Relaxed structures from a DFT study of the aqueous cleavage of the Si-N bond of Si(NH2)F2-N(SiH3)2 (a cluster model of silicon nitride) by H2F3⁻; 3 further explicit waters

They can include metastable forms and fragments. Learned potentials proposed many of the starting structures.

The reactants' complex (5 F, 16 H, 2 N, 3 O and 3 Si atoms, charge -1, singlet), relaxed in B3LYP-D4 in a continuum of water:
29
pbc="F F F"
N 0.765 0.119 1.054
Si -0.842 0.139 1.569
F -1.072 -0.459 3.051
F -1.629 -0.92 0.642
N -1.57 1.67 1.556
Si -1.744 2.582 0.059
Si -2.183 2.414 3.031
F 1.531 -2.707 0.897
F 3.462 -0.53 -2.559
F 3.197 -2.792 -2.741
O -0.726 -1.439 -2.191
O 1.104 0.562 -1.832
O 1.041 -3.32 -1.362
H 1.224 -0.799 1.003
H 1.395 0.819 1.446
H -3.127 3.106 -0.035
H -0.797 3.721 0.021
H -1.472 1.664 -1.067
H -1.153 2.386 4.094
H -3.405 1.729 3.513
H -2.507 3.818 2.682
H 1.982 0.182 -2.067
H 3.343 -1.636 -2.653
H 0.361 -2.674 -1.699
H -1.301 -1.318 -1.419
H 1.04 0.489 -0.854
H -0.093 -0.676 -2.141
H 1.32 -2.977 -0.09
H 1.856 -3.156 -1.909

The products' complex (5 F, 16 H, 2 N, 3 O and 3 Si atoms, charge -1, singlet), relaxed in B3LYP-D4 in a continuum of water:
29
pbc="F F F"
N 2.753 -0.531 -2.553
Si 1.033 0.132 -1.954
F 1.668 1.695 -2.022
F 1.581 -0.026 -0.347
N -0.248 0.963 1.712
Si 0.558 0.714 3.229
Si -1.238 2.318 1.259
F 0.554 0.219 -3.571
F -0.475 0.708 -1.414
F 0.478 -1.486 -1.888
O 0.013 -2.961 0.422
O -2.06 -1.35 1.426
O -2.794 -0.708 -1.192
H 3.089 -0.023 -3.377
H 2.717 -1.522 -2.809
H 1.794 1.529 3.386
H -0.376 1.076 4.322
H 0.938 -0.715 3.342
H -1.664 2.984 2.516
H -2.447 1.888 0.517
H -0.503 3.303 0.424
H -1.956 -0.226 -1.355
H 3.473 -0.437 -1.83
H 0.225 -2.445 -0.38
H 0.279 0.57 0.919
H -0.719 -2.452 0.838
H -1.503 -0.563 1.611
H -2.744 -1.489 -1.763
H -2.426 -1.165 0.53

An intermediate (5 F, 16 H, 2 N, 3 O and 3 Si atoms, charge -1, singlet), relaxed in B3LYP-D4 in a continuum of water:
29
pbc="F F F"
N 0.342 0.321 1.209
Si 1.246 -0.898 0.172
F -0.209 -1.086 -0.723
F 1.107 -2.455 0.653
N 2.121 -0.394 -1.232
Si 1.296 -0.286 -2.776
Si 3.82 0.013 -1.078
F -3.581 1.217 0.556
F 2.59 -0.715 1.191
F -3.319 1.322 2.848
O -1.24 2.1 -0.349
O -1.708 -0.95 2.73
O -2.843 -1.362 0.19
H -0.209 0.997 0.629
H 0.961 0.859 1.822
H 0.77 -1.593 -3.237
H 0.192 0.705 -2.76
H 2.289 0.173 -3.778
H 4.311 0.386 -2.426
H 4.638 -1.131 -0.608
H 4.046 1.173 -0.184
H -0.364 -0.152 1.827
H -2.143 1.797 -0.082
H -3.454 1.291 1.797
H -1.145 1.831 -1.276
H -2.241 -0.164 2.968
H -2.146 -1.272 1.909
H -3.159 -0.43 0.242
H -1.967 -1.299 -0.233

An intermediate (5 F, 16 H, 2 N, 3 O and 3 Si atoms, charge -1, singlet), relaxed in B3LYP-D4 in a continuum of water:
29
pbc="F F F"
N -0.675 2.232 0.82
Si 0.061 0.654 -0.08
F 0.758 -0.778 -0.719
F 0.838 0.311 1.424
N -0.826 1.079 -1.609
Si -0.043 2.097 -2.761
Si -2.388 0.405 -1.893
F -1.303 -0.227 0.506
F 1.411 1.58 -0.53
F 2.975 -3.279 1.761
O 0.872 -3.098 0.632
O -1.203 -2.344 2.204
O 3.424 -0.501 1.844
H -0.391 3.099 0.355
H -1.698 2.222 0.824
H -0.956 2.311 -3.917
H 0.277 3.45 -2.227
H 1.215 1.531 -3.319
H -2.866 0.84 -3.234
H -2.41 -1.082 -1.901
H -3.416 0.859 -0.916
H 2.512 -0.197 1.664
H -1.294 -1.513 1.69
H 2.056 -3.208 1.279
H 0.139 -2.932 1.284
H -0.933 -2.062 3.092
H -0.372 2.304 1.795
H 0.883 -2.277 0.085
H 3.353 -1.474 1.846

An intermediate (5 F, 16 H, 2 N, 3 O and 3 Si atoms, charge -1, singlet), relaxed in B3LYP-D4 in a continuum of water:
29
pbc="F F F"
N 0.064 2.091 -0.604
Si 1.66 1.373 0.213
F 2.452 2.812 -0.124
F 2.05 0.735 -1.309
N 0.676 -0.313 0.607
Si 1.696 -1.803 0.509
Si -0.29 -0.254 2.138
F 3.017 0.676 0.917
F 1.116 1.963 1.703
F -1.463 -0.234 -1.13
O -3.491 1.153 -0.125
O 0.332 -0.675 -3.064
O -2.307 -2.692 -0.602
H 0.316 2.637 -1.433
H -0.611 1.372 -0.917
H 0.76 -2.917 0.23
H 2.314 -2.003 1.836
H 2.698 -1.713 -0.562
H -1.303 0.811 2.036
H 0.609 -0.113 3.296
H -0.97 -1.57 2.221
H -1.563 -3.118 -0.152
H -0.408 -0.554 -2.425
H -2.742 0.624 -0.493
H 1.067 -0.216 -2.621
H -0.059 -0.413 -0.132
H -0.438 2.724 0.024
H -3.197 1.397 0.765
H -1.985 -1.779 -0.8

An intermediate (5 F, 16 H, 2 N, 3 O and 3 Si atoms, charge -1, singlet), relaxed in B3LYP-D4 in a continuum of water:
29
pbc="F F F"
N -0.232 1.371 -0.338
Si -0.925 0.086 0.656
F -2.469 0.808 0.524
F -1.51 -1.233 -0.155
N -0.988 0.086 2.398
Si -2.373 0.796 3.192
Si 0.34 -0.592 3.309
F 0.628 -0.696 0.676
F 2.015 1.419 -3.704
F 3.518 0.058 -2.617
O -0.355 -1.772 -2.74
O -0.256 0.822 -2.864
O 2.017 -1.872 -1.402
H 0.762 1.541 -0.175
H -0.728 2.262 -0.275
H -2.145 0.71 4.657
H -2.55 2.233 2.866
H -3.64 0.079 2.908
H 0.013 -0.45 4.751
H 1.622 0.121 3.084
H 0.542 -2.039 3.053
H 0.666 1.081 -3.228
H 2.832 0.698 -3.128
H 0.542 -1.903 -2.331
H -0.96 -1.846 -1.98
H -0.26 1.056 -1.805
H -0.316 -0.195 -2.91
H 1.621 -1.447 -0.616
H 2.588 -1.182 -1.807
